When He migration by the interstitial mechanism in rock-salt TiC (Fm-3m) (path: the lowest for long-range travel) is calculated with DFT (PBEsol) (remark: not checked against measurements), the lowest principal value of the elastic dipole difference, saddle point minus orientation-averaged ground state (positive = expansive) is -7.0 eV, the ΔP2 (ΔP1 ≤ ΔP2 ≤ ΔP3), principal values of the saddle-point elastic dipole minus the orientation-averaged ground-state dipole, positive = expansive is 5.4 eV and the largest principal value of the saddle-point elastic dipole tensor relative to the orientationally averaged ground-state dipole tensor (positive for lattice expansion) is 6.8 eV.

We ran DFT (r2SCAN) on V_Ti-mediated Pd_Ti diffusion in C54-TiSi2 (path: the lowest for long-range travel) (remark: a rival form or path lies close; not checked against measurements) and found that its lowest principal value of the elastic dipole difference, saddle point minus orientation-averaged ground state (positive = expansive) is 0.3 eV, its ΔP2 (ΔP1 ≤ ΔP2 ≤ ΔP3), principal values of the saddle-point elastic dipole minus the orientation-averaged ground-state dipole, positive = expansive is 7.6 eV and its largest principal value of the saddle-point elastic dipole tensor relative to the orientationally averaged ground-state dipole tensor (positive for lattice expansion) is 18.2 eV.

We ran hybrid DFT (HSE06) on interstitial germanium diffusion in bixbyite Y2O3 (path: the lowest for long-range travel, charge 0) (remark: a rival form or path lies close; not checked against measurements) and found that its lowest principal value of the elastic dipole difference, saddle point minus orientation-averaged ground state (positive = expansive) is -7.3 eV, its ΔP2 (ΔP1 ≤ ΔP2 ≤ ΔP3), principal values of the saddle-point elastic dipole minus the orientation-averaged ground-state dipole, positive = expansive is 1.8 eV and its largest principal value of the saddle-point elastic dipole tensor relative to the orientationally averaged ground-state dipole tensor (positive for lattice expansion) is 10.0 eV.

We ran hybrid DFT (HSE06) on C migration by the interstitial mechanism in CuAu-I ordered InGaAs2 (P-4m2) (an ordered alloy, path: the lowest for long-range travel within one plane, charge +2) (remark: a rival form or path lies close; not checked against measurements) and found that its lowest principal value of the elastic dipole difference, saddle point minus orientation-averaged ground state (positive = expansive) is -5.1 eV, its ΔP2 (ΔP1 ≤ ΔP2 ≤ ΔP3), principal values of the saddle-point elastic dipole minus the orientation-averaged ground-state dipole, positive = expansive is 3.7 eV and its largest principal value of the saddle-point elastic dipole tensor relative to the orientationally averaged ground-state dipole tensor (positive for lattice expansion) is 6.2 eV.

When Ge migration by the vacancy mechanism in 3C-SiC (F-43m) (path: the lowest for long-range travel, on Si's site, paired with a vacancy of Si, charge 0) is calculated with hybrid DFT (HSE06) (remark: not checked against measurements), the lowest principal value of the elastic dipole difference, saddle point minus orientation-averaged ground state (positive = expansive) is 5.1 eV, the ΔP2 (ΔP1 ≤ ΔP2 ≤ ΔP3), principal values of the saddle-point elastic dipole minus the orientation-averaged ground-state dipole, positive = expansive is 12.3 eV and the largest principal value of the saddle-point elastic dipole tensor relative to the orientationally averaged ground-state dipole tensor (positive for lattice expansion) is 31.0 eV.

When interstitial carbon diffusion in cubic Sc2O3 (Ia-3) (path: the lowest for long-range travel, charge +4) is calculated with DFT (r2SCAN) (remark: a rival form or path lies close; not checked against measurements), the lowest principal value of the elastic dipole difference, saddle point minus orientation-averaged ground state (positive = expansive) is -9.0 eV, the ΔP2 (ΔP1 ≤ ΔP2 ≤ ΔP3), principal values of the saddle-point elastic dipole minus the orientation-averaged ground-state dipole, positive = expansive is 2.2 eV and the largest principal value of the saddle-point elastic dipole tensor relative to the orientationally averaged ground-state dipole tensor (positive for lattice expansion) is 3.1 eV.

When interstitial copper diffusion in rhombohedral LaAlO3 (R-3c) (path: the lowest for long-range travel, charge +2) is calculated with DFT (r2SCAN) (remark: rough, as the host's stress is far from linear; the supercell may bias an open shell's anisotropy; depends on the cell's size; not checked against measurements), the lowest principal value of the elastic dipole difference, saddle point minus orientation-averaged ground state (positive = expansive) is -8.8 eV, the ΔP2 (ΔP1 ≤ ΔP2 ≤ ΔP3), principal values of the saddle-point elastic dipole minus the orientation-averaged ground-state dipole, positive = expansive is -5.4 eV and the largest principal value of the saddle-point elastic dipole tensor relative to the orientationally averaged ground-state dipole tensor (positive for lattice expansion) is 30.9 eV.

When V_Co-mediated Ta_Co diffusion in hcp Co (path: the lowest for long-range travel) is calculated with DFT (PBEsol) (remark: a rival form or path lies close; the same calculation in RPBE missed its lab check), the lowest principal value of the elastic dipole difference, saddle point minus orientation-averaged ground state (positive = expansive) is -2.3 eV, the ΔP2 (ΔP1 ≤ ΔP2 ≤ ΔP3), principal values of the saddle-point elastic dipole minus the orientation-averaged ground-state dipole, positive = expansive is 4.9 eV and the largest principal value of the saddle-point elastic dipole tensor relative to the orientationally averaged ground-state dipole tensor (positive for lattice expansion) is 7.5 eV.

We ran RPBE on V_Ti-mediated Cu_Ti diffusion in osbornite (TiN) (path: the lowest for long-range travel) (remark: a rival form or path lies close; not checked against measurements) and found that its lowest principal value of the elastic dipole difference, saddle point minus orientation-averaged ground state (positive = expansive) is 3.5 eV, its ΔP2 (ΔP1 ≤ ΔP2 ≤ ΔP3), principal values of the saddle-point elastic dipole minus the orientation-averaged ground-state dipole, positive = expansive is 11.2 eV and its largest principal value of the saddle-point elastic dipole tensor relative to the orientationally averaged ground-state dipole tensor (positive for lattice expansion) is 20.4 eV.

When Sn migration by the vacancy mechanism in Rh (Fm-3m) (path: the lowest for long-range travel, on Rh's site, paired with a vacancy of Rh) is calculated with DFT (PBEsol) (remark: this method missed its lab check), the lowest principal value of the elastic dipole difference, saddle point minus orientation-averaged ground state (positive = expansive) is -1.5 eV, the ΔP2 (ΔP1 ≤ ΔP2 ≤ ΔP3), principal values of the saddle-point elastic dipole minus the orientation-averaged ground-state dipole, positive = expansive is 2.6 eV and the largest principal value of the saddle-point elastic dipole tensor relative to the orientationally averaged ground-state dipole tensor (positive for lattice expansion) is 14.6 eV.

We ran hybrid DFT (HSE06) on interstitial nickel diffusion in 2H-AlN (path: the lowest for long-range travel within one plane, charge +2) (remark: the supercell may bias an open shell's anisotropy; not checked against measurements) and found that its lowest principal value of the elastic dipole difference, saddle point minus orientation-averaged ground state (positive = expansive) is 0.0 eV, its ΔP2 (ΔP1 ≤ ΔP2 ≤ ΔP3), principal values of the saddle-point elastic dipole minus the orientation-averaged ground-state dipole, positive = expansive is 1.1 eV and its largest principal value of the saddle-point elastic dipole tensor relative to the orientationally averaged ground-state dipole tensor (positive for lattice expansion) is 18.4 eV.

We ran hybrid DFT (HSE06) on interstitial nitrogen diffusion in rock-salt MgO (path: the lowest for long-range travel, charge +1) (remark: the supercell may bias an open shell's anisotropy; not checked against measurements) and found that its lowest principal value of the elastic dipole difference, saddle point minus orientation-averaged ground state (positive = expansive) is -6.2 eV, its ΔP2 (ΔP1 ≤ ΔP2 ≤ ΔP3), principal values of the saddle-point elastic dipole minus the orientation-averaged ground-state dipole, positive = expansive is -3.5 eV and its largest principal value of the saddle-point elastic dipole tensor relative to the orientationally averaged ground-state dipole tensor (positive for lattice expansion) is 8.7 eV.

We ran DFT (r2SCAN) on V_O-mediated N_O diffusion in β-Ga2O3 (C2/m) (path: the lowest for long-range travel along one line, charge +1) (remark: a rival form or path lies close; not checked against measurements) and found that its lowest principal value of the elastic dipole difference, saddle point minus orientation-averaged ground state (positive = expansive) is -4.8 eV, its ΔP2 (ΔP1 ≤ ΔP2 ≤ ΔP3), principal values of the saddle-point elastic dipole minus the orientation-averaged ground-state dipole, positive = expansive is -0.6 eV and its largest principal value of the saddle-point elastic dipole tensor relative to the orientationally averaged ground-state dipole tensor (positive for lattice expansion) is 3.2 eV.

When V_Cu-mediated Ni_Cu diffusion in fcc Cu (path: the lowest for long-range travel) is calculated with RPBE (remark: a rival form or path lies close; the same calculation in PBEsol missed its lab check), the lowest principal value of the elastic dipole difference, saddle point minus orientation-averaged ground state (positive = expansive) is -0.7 eV, the ΔP2 (ΔP1 ≤ ΔP2 ≤ ΔP3), principal values of the saddle-point elastic dipole minus the orientation-averaged ground-state dipole, positive = expansive is -0.3 eV and the largest principal value of the saddle-point elastic dipole tensor relative to the orientationally averaged ground-state dipole tensor (positive for lattice expansion) is 5.4 eV.

We ran DFT (PBEsol) on Li migration by the interstitial mechanism in rutile SnO2 (P42/mnm) (path: the lowest for long-range travel along one line, charge +1) (remark: not checked against measurements) and found that its lowest principal value of the elastic dipole difference, saddle point minus orientation-averaged ground state (positive = expansive) is -2.3 eV, its ΔP2 (ΔP1 ≤ ΔP2 ≤ ΔP3), principal values of the saddle-point elastic dipole minus the orientation-averaged ground-state dipole, positive = expansive is -1.9 eV and its largest principal value of the saddle-point elastic dipole tensor relative to the orientationally averaged ground-state dipole tensor (positive for lattice expansion) is 1.1 eV.

We ran DFT (PBEsol) on interstitial argon diffusion in diamond-cubic Ge (Fd-3m) (path: the lowest for long-range travel, charge 0) (remark: the same calculation in r2SCAN missed its lab check) and found that its lowest principal value of the elastic dipole difference, saddle point minus orientation-averaged ground state (positive = expansive) is -10.8 eV, its ΔP2 (ΔP1 ≤ ΔP2 ≤ ΔP3), principal values of the saddle-point elastic dipole minus the orientation-averaged ground-state dipole, positive = expansive is 7.2 eV and its largest principal value of the saddle-point elastic dipole tensor relative to the orientationally averaged ground-state dipole tensor (positive for lattice expansion) is 7.2 eV.

When V_Ni-mediated Cu_Ni diffusion in fcc Ni (path: the lowest for long-range travel) is calculated with RPBE (remark: a rival form or path lies close; this method missed its lab check), the lowest principal value of the elastic dipole difference, saddle point minus orientation-averaged ground state (positive = expansive) is -0.8 eV, the ΔP2 (ΔP1 ≤ ΔP2 ≤ ΔP3), principal values of the saddle-point elastic dipole minus the orientation-averaged ground-state dipole, positive = expansive is -0.1 eV and the largest principal value of the saddle-point elastic dipole tensor relative to the orientationally averaged ground-state dipole tensor (positive for lattice expansion) is 7.2 eV.

We ran RPBE on W migration by the vacancy mechanism in Ta (Im-3m) (path: the lowest for long-range travel, on Ta's site, paired with a vacancy of Ta) (remark: the same calculation in PBEsol missed its lab check) and found that its lowest principal value of the elastic dipole difference, saddle point minus orientation-averaged ground state (positive = expansive) is 0.3 eV, its ΔP2 (ΔP1 ≤ ΔP2 ≤ ΔP3), principal values of the saddle-point elastic dipole minus the orientation-averaged ground-state dipole, positive = expansive is 1.5 eV and its largest principal value of the saddle-point elastic dipole tensor relative to the orientationally averaged ground-state dipole tensor (positive for lattice expansion) is 1.5 eV.

When In migration by the interstitial mechanism in monoclinic ZrO2 (P21/c) (path: the lowest for long-range travel within one plane, charge +3) is calculated with DFT (PBEsol) (remark: a rival form or path lies close; not checked against measurements), the lowest principal value of the elastic dipole difference, saddle point minus orientation-averaged ground state (positive = expansive) is 6.1 eV, the ΔP2 (ΔP1 ≤ ΔP2 ≤ ΔP3), principal values of the saddle-point elastic dipole minus the orientation-averaged ground-state dipole, positive = expansive is 10.8 eV and the largest principal value of the saddle-point elastic dipole tensor relative to the orientationally averaged ground-state dipole tensor (positive for lattice expansion) is 16.3 eV.

When interstitial lithium diffusion in wurtzite GaN (path: the lowest for long-range travel along one line, charge +1) is calculated with hybrid DFT (HSE06) (remark: not checked against measurements), the lowest principal value of the elastic dipole difference, saddle point minus orientation-averaged ground state (positive = expansive) is -2.4 eV, the ΔP2 (ΔP1 ≤ ΔP2 ≤ ΔP3), principal values of the saddle-point elastic dipole minus the orientation-averaged ground-state dipole, positive = expansive is 4.0 eV and the largest principal value of the saddle-point elastic dipole tensor relative to the orientationally averaged ground-state dipole tensor (positive for lattice expansion) is 4.0 eV.

When interstitial magnesium diffusion in o-HfO2 (Pca2_1) (path: the lowest for long-range travel along one line, charge +2) is calculated with DFT (PBEsol) (remark: not checked against measurements), the lowest principal value of the elastic dipole difference, saddle point minus orientation-averaged ground state (positive = expansive) is -14.1 eV, the ΔP2 (ΔP1 ≤ ΔP2 ≤ ΔP3), principal values of the saddle-point elastic dipole minus the orientation-averaged ground-state dipole, positive = expansive is -1.0 eV and the largest principal value of the saddle-point elastic dipole tensor relative to the orientationally averaged ground-state dipole tensor (positive for lattice expansion) is 10.8 eV.

When interstitial arsenic diffusion in C (Fd-3m) (path: the lowest for long-range travel, charge +1) is calculated with hybrid DFT (HSE06) (remark: a change of spin could lower the barrier; the same calculation in r2SCAN missed its lab check), the lowest principal value of the elastic dipole difference, saddle point minus orientation-averaged ground state (positive = expansive) is -19.9 eV, the ΔP2 (ΔP1 ≤ ΔP2 ≤ ΔP3), principal values of the saddle-point elastic dipole minus the orientation-averaged ground-state dipole, positive = expansive is 2.6 eV and the largest principal value of the saddle-point elastic dipole tensor relative to the orientationally averaged ground-state dipole tensor (positive for lattice expansion) is 22.1 eV.

When N migration by the interstitial mechanism in zinc-blende AlAs (F-43m) (path: the lowest for long-range travel, charge -1) is calculated with DFT (r2SCAN) (remark: not checked against measurements), the lowest principal value of the elastic dipole difference, saddle point minus orientation-averaged ground state (positive = expansive) is -6.7 eV, the ΔP2 (ΔP1 ≤ ΔP2 ≤ ΔP3), principal values of the saddle-point elastic dipole minus the orientation-averaged ground-state dipole, positive = expansive is -1.8 eV and the largest principal value of the saddle-point elastic dipole tensor relative to the orientationally averaged ground-state dipole tensor (positive for lattice expansion) is 4.1 eV.

When interstitial gallium diffusion in hafnon (HfSiO4) (path: the lowest for long-range travel along one line, charge +3) is calculated with hybrid DFT (HSE06) (remark: not checked against measurements), the lowest principal value of the elastic dipole difference, saddle point minus orientation-averaged ground state (positive = expansive) is -0.1 eV, the ΔP2 (ΔP1 ≤ ΔP2 ≤ ΔP3), principal values of the saddle-point elastic dipole minus the orientation-averaged ground-state dipole, positive = expansive is 3.0 eV and the largest principal value of the saddle-point elastic dipole tensor relative to the orientationally averaged ground-state dipole tensor (positive for lattice expansion) is 3.4 eV.

When interstitial titanium diffusion in c-BN (path: the lowest for long-range travel, charge +2) is calculated with DFT (r2SCAN) (remark: a rival form or path lies close; not checked against measurements), the lowest principal value of the elastic dipole difference, saddle point minus orientation-averaged ground state (positive = expansive) is -14.7 eV, the ΔP2 (ΔP1 ≤ ΔP2 ≤ ΔP3), principal values of the saddle-point elastic dipole minus the orientation-averaged ground-state dipole, positive = expansive is 2.8 eV and the largest principal value of the saddle-point elastic dipole tensor relative to the orientationally averaged ground-state dipole tensor (positive for lattice expansion) is 13.8 eV.

When V_Al-mediated Sn_Al diffusion in fcc Al (path: the lowest for long-range travel) is calculated with DFT (PBEsol) (remark: this method missed its lab check), the lowest principal value of the elastic dipole difference, saddle point minus orientation-averaged ground state (positive = expansive) is -0.4 eV, the ΔP2 (ΔP1 ≤ ΔP2 ≤ ΔP3), principal values of the saddle-point elastic dipole minus the orientation-averaged ground-state dipole, positive = expansive is 1.3 eV and the largest principal value of the saddle-point elastic dipole tensor relative to the orientationally averaged ground-state dipole tensor (positive for lattice expansion) is 4.9 eV.

When V_Au-mediated Al_Au diffusion in face-centered cubic Au (path: the lowest for long-range travel) is calculated with DFT (r2SCAN) (remark: a rival form or path lies close; the same calculation in PBEsol missed its lab check), the lowest principal value of the elastic dipole difference, saddle point minus orientation-averaged ground state (positive = expansive) is 1.4 eV, the ΔP2 (ΔP1 ≤ ΔP2 ≤ ΔP3), principal values of the saddle-point elastic dipole minus the orientation-averaged ground-state dipole, positive = expansive is 3.6 eV and the largest principal value of the saddle-point elastic dipole tensor relative to the orientationally averaged ground-state dipole tensor (positive for lattice expansion) is 5.0 eV.

When titanium vacancy migration in α-Ti (P6_3/mmc) (path: a nearest-neighbour hop in the basal plane) is calculated with DFT (r2SCAN) (remark: a loosely converged saddle; the same calculation in PBEsol missed its lab check), the lowest principal value of the elastic dipole difference, saddle point minus orientation-averaged ground state (positive = expansive) is -6.9 eV, the ΔP2 (ΔP1 ≤ ΔP2 ≤ ΔP3), principal values of the saddle-point elastic dipole minus the orientation-averaged ground-state dipole, positive = expansive is 0.4 eV and the largest principal value of the saddle-point elastic dipole tensor relative to the orientationally averaged ground-state dipole tensor (positive for lattice expansion) is 6.0 eV.

We ran DFT (PBEsol) on interstitial boron diffusion in W (Im-3m) (path: the lowest for long-range travel) (remark: this method missed its lab check) and found that its lowest principal value of the elastic dipole difference, saddle point minus orientation-averaged ground state (positive = expansive) is -12.0 eV, its ΔP2 (ΔP1 ≤ ΔP2 ≤ ΔP3), principal values of the saddle-point elastic dipole minus the orientation-averaged ground-state dipole, positive = expansive is 8.5 eV and its largest principal value of the saddle-point elastic dipole tensor relative to the orientationally averaged ground-state dipole tensor (positive for lattice expansion) is 8.5 eV.

When interstitial silver diffusion in corundum (Al2O3) (path: the lowest for long-range travel within one plane, charge +1) is calculated with DFT (PBEsol) (remark: a rival form or path lies close; not checked against measurements), the lowest principal value of the elastic dipole difference, saddle point minus orientation-averaged ground state (positive = expansive) is -6.3 eV, the ΔP2 (ΔP1 ≤ ΔP2 ≤ ΔP3), principal values of the saddle-point elastic dipole minus the orientation-averaged ground-state dipole, positive = expansive is -2.9 eV and the largest principal value of the saddle-point elastic dipole tensor relative to the orientationally averaged ground-state dipole tensor (positive for lattice expansion) is 8.8 eV.

When interstitial silicon diffusion in hexagonal La2O3 (P-3m1) (path: the lowest for long-range travel within one plane, charge 0) is calculated with hybrid DFT (HSE06) (remark: a rival form or path lies close; not checked against measurements), the lowest principal value of the elastic dipole difference, saddle point minus orientation-averaged ground state (positive = expansive) is -9.5 eV, the ΔP2 (ΔP1 ≤ ΔP2 ≤ ΔP3), principal values of the saddle-point elastic dipole minus the orientation-averaged ground-state dipole, positive = expansive is 1.3 eV and the largest principal value of the saddle-point elastic dipole tensor relative to the orientationally averaged ground-state dipole tensor (positive for lattice expansion) is 10.8 eV.

When V_Ta-mediated Mn_Ta diffusion in θ-TaN (path: the lowest for long-range travel within one plane) is calculated with RPBE (remark: not checked against measurements), the lowest principal value of the elastic dipole difference, saddle point minus orientation-averaged ground state (positive = expansive) is 1.2 eV, the ΔP2 (ΔP1 ≤ ΔP2 ≤ ΔP3), principal values of the saddle-point elastic dipole minus the orientation-averaged ground-state dipole, positive = expansive is 2.0 eV and the largest principal value of the saddle-point elastic dipole tensor relative to the orientationally averaged ground-state dipole tensor (positive for lattice expansion) is 15.2 eV.